Computed values

the ionizing collision of an electron with a free SbH2(NH2) molecule producing SbH(NH2) + H⁺ + 2e was studied in B2GP-PLYP-D3(BJ)//ωB97X-D3(BJ) (remark: not checked against measurements), where its thermochemical onset at 0 K equals 16.18 eV.
Within PBE0-D3(BJ)//ωB97X-D3(BJ), the ionizing collision of an electron with a free NbF4(NCO) molecule producing NbF3(NCO) + F⁺ + 2e (remark: not checked against measurements) is found to have a thermochemical onset at 0 K of 22.50 eV.